Calculated properties

bare W(110), reaction CHO2* + H2O → HCOOH + OH* at a full inhibitor layer of HCOOH (bound by HCOOH → CHO2* + ½ H2; 7.4 per nm²), 1.48 nm² cell, gas at 10 Pa | transition-state theory on r²SCAN+rVV10 (remark: this method missed its lab check on layers' densities and losses) | Arrhenius activation energy of the reaction from the adsorbed state (250 °C): 0.68 eV | log10 of the prefactor of the reaction from the adsorbed state in s⁻¹ (250 °C): 12.4 | log10 of the rate constant of the reaction from the adsorbed state in s⁻¹ (250 °C): 5.9 | log10 of the reverse rate constant in s⁻¹ (250 °C): 11.9 | Arrhenius activation energy of desorption of the gaseous product (250 °C): 1.28 eV | log10 of the prefactor of desorption of the gaseous product in s⁻¹ (250 °C): 18.1
bare Cu(111), reaction [C4H9S]* + TiI4 → I* + [C4H9S]TiI3 at a full inhibitor layer of butanethiol (bound by BuSH → C4H9S* + ½ H2; 6.1 per nm²), less one molecule per cell,, 1.48 nm² cell, gas at 10 Pa | transition-state theory on r²SCAN+rVV10 (remark: not checked against measurements; from a constrained structure, not a true saddle; the top may be a constrained point on the way into the layer; with estimated vibrations) | Arrhenius activation energy of the reaction from the adsorbed state (400 °C): 1.55 eV | log10 of the prefactor of the reaction from the adsorbed state in s⁻¹ (400 °C): 13.1 | log10 of the rate constant of the reaction from the adsorbed state in s⁻¹ (400 °C): 1.5 | log10 of the reverse rate constant in s⁻¹ (400 °C): 1.9 | log10 of the reaction probability per collision (400 °C): -9.9